antipolar orthorhombic (Pbca) HfO2 with Ta on 12.5% of the cation sites and N on 6.25% of the anion sites, stress-free, one quasi-random Hf28Ta4O60N4 cell; PBEsol (remark: not checked against measurements); energy relative to the polar orthorhombic Pca2_1 phase -10.1 meV per formula unit
tetragonal (P42/nmc) Hf0.25Zr0.75O2, stress-free, one quasi-random Zr24Hf8O64 cell; LDA (remark: the same calculation in r2SCAN+rVV10 missed its lab check); energy relative to the polar orthorhombic Pca2_1 phase 24.6 meV per formula unit